Computed values

HISS predicts that nitrogen substituting for oxygen near the interface of amorphous Al₂O₃ on amorphous InGaZnO₄ (5.2 Å into the amorphous Al2O3 from interface 2, at a site bonded to 3 Al) (remark: one site in one model; one charge is only metastable; a nearby site is lower; a lower state of another sort isn't counted; includes a wider rearrangement of the stack; not converged with the cell's size; an unsure charge correction; the same calculation in HSE06 missed its lab check) has a thermodynamic charge-state transition energy (+4/+3) measured from the valence band top of amorphous InGaZnO₄ of 3.61 eV.
r2SCAN predicts that carbon substituting for oxygen near the interface of amorphous SiO₂ on amorphous InGaZnO₄ (4.0 Å into the amorphous InGaZnO4 from interface 1) (remark: one site in one model; one charge is only metastable; includes a wider rearrangement of the stack; an unsure charge correction; the same calculation in HSE06 missed its lab check) has a thermodynamic charge-state transition energy (+6/+5) measured from the valence band top of amorphous InGaZnO₄ of 3.00 eV.
r2SCAN predicts that Si replacing Hf, plus added H, near the interface of an amorphous HfO₂ layer on amorphous InGaZnO₄ (2.6 Å into the amorphous HfO2 from interface 1) (remark: one site in one model; includes a wider rearrangement of the stack; involves a charge at which the stack's own anions bond to each other; its depth differs with its charge; the same calculation in HSE06 missed its lab check) has a thermodynamic charge-state transition energy (+3/+1) measured from the valence band top of amorphous InGaZnO₄ of 0.56 eV.